Calculated properties

formula & symmetry & system & functional & remark & result & measured \\
\hline
Al$_{4}$As$_{3}$P & Pm, no. 6 & - & PBE+D3(BJ) & - & ΔH$_{f}$ -0.47 eV per atom & - \\
MoO$_{6}$W & P4mm, no. 99 & +2% (001) biaxial strain & HSE06@PBE & - & calculated bandgap 1.76 eV & - \\
AlAs$_{3}$In$_{2}$ & P$\bar{3}$m1, no. 164 & - & PET-OMAD-S (machine-learned potential) & - & incompressibility 69 GPa & - \\
monoclinic CoGe & C2/m, no. 12 & +1.6% (001) biaxial strain & DFT-LDA & - & N(E) within ~0.2 eV of E$_{F}$ 0.562 states/eV per atom; energy relative to the unstrained structure 6.829 meV/atom; average in-plane stress (σ$_{xx}$ + σ$_{yy}$)/2 (tensile > 0) 5.328 GPa & - \\
vacancy-ordered double perovskite Cs$_{2}$I$_{6}$Te & - & ε_[111] = +2%, uniaxial & DFT (PBEsol) & - & energy relative to the unstrained structure 0.933 meV/atom; tension-positive uniaxial stress 0.345 GPa & - \\
PbSeTeZn & Pmm2, no. 25 & lattice parameters set to CdZnSeTe values & r²SCAN+D3(BJ) & - & N(E) within ~0.2 eV of E$_{F}$ 0.205 states/eV per atom; Fermi velocity averaged over the Fermi surface 6.194 10⁵ m/s & - \\
zinc-blende AlAs & F$\bar{4}$3m, no. 216 & - & rSCAN & - & ΔH$_{f}$ -0.65 eV per atom & formation enthalpy = -116.3 kJ/mol (cubic, 298 K) \\
TaS2 & - & sheet & DFT (PBE) & without LO-TO splitting & highest phonon wavenumber at q = 0 (without LO–TO splitting) 385 cm-1 & - \\
MoSe$_{6}$Te$_{2}$W$_{3}$ & Pmm2, no. 25 & - & PBE+D3(BJ) & - & ΔH$_{f}$ -0.47 eV per atom & - \\
GaInS$_{2}$ & - & two-dimensional crystal & HSEsol & - & calculated E$_{g}$ (direct) 2.698 eV & - \\
As$_{6}$B$_{5}$Ga & Pmm2, no. 25 & - & DFT (PBEsol) & doubtful: the gap is so narrow that the bands may be inverted & electron effective mass m* 0.28 m_e & - \\
AlGaN$_{2}$ & R3m, no. 160 & - & DFT (PBE) & - & polycrystalline shear modulus in the Voigt-Reuss-Hill approximation 110.8 GPa; E$_{Hill}$ 276.4 GPa; elastic constant C$_{11}$ 365.9 GPa; elastic constant C$_{12}$ 108.0 GPa; elastic constant C$_{13}$ 74.66 GPa & - \\